Simulation summary

| Compound | Symmetry | Case | Method | Remark | Result | experimental value |
|---|---|---|---|---|---|---|
| Fe6PtPd | P4/mmm | - | PET-OMat-S (machine-learned potential) | - | elastic constant C44 69.33 GPa; Poisson's ratio (Hill average) 0.370; longitudinal speed of sound in a polycrystal 4.109 km/s; transverse speed of sound in a polycrystal 1.864 km/s; elastic Debye temperature 266.2 K | - |
| O3 Y2 | No. 167 | biaxially strained by +0.75% in the (0001) plane | PBE | - | static dielectric constant 17.4 | unstrained O3 Y2 (cubic, Ia-3): static permittivity = 15 |
| Mg2PBr | R3m | - | PBE+D3(BJ) | doubtful | hole mass (harmonic mean over directions) 0.392 m_e | - |
| ordered AlAs0.5Sb0.5 | No. 115 | biaxially strained by +2% in the (001) plane | PBEsol | - | strain normal to the (001) plane -2.066 % | - |
| Mg2Zn3SeTe4 | R3m | - | PBE | - | formation energy -0.64 eV per atom | - |
| ordered Ge0.75Si0.25O2 | No. 65 | biaxially strained by +0.5% in the (001) plane | TASK | - | mean electron effective mass 0.34 electron masses | - |
| Bi-I | - | under 6 GPa | PBE | - | lowest optical phonon at the zone centre (negative if imaginary) 58.91 cm⁻¹ | - |
| Na2 O1 | No. 225 | biaxially strained by +1.6% in the (110) plane | GW (G₀W₀@LDA) | - | theoretical band gap 3.89 eV | - |
| Ge1 Pt1 Zr1 | No. 216 | - | PBEsol | - | mean electron effective mass 1.10 electron masses | - |
| D019 Mn3Ga | No. 194 | at the lattice parameters of Mn3Sn | r²SCAN | - | density of states within about 0.2 eV of the Fermi level 0.824 states/eV per atom; spin polarisation near the Fermi level -51.93 %; largest spin moment on one atom 3.481 μB | unstrained Mn3Ga (D0_19, P63/mmc): ordered moment = 2.4 μB (for Mn) |
| Ni3 Ru1 Si8 | No. 65 | - | r²SCAN | doubtful: it includes the strain energy of another functional's geometry | formation energy -0.36 eV per atom | - |
| B4 In2 N5 P1 | No. 156 | - | rev-vdW-DF2 | - | density of states within about 0.4 eV of the Fermi level 0.325 states/eV per atom | - |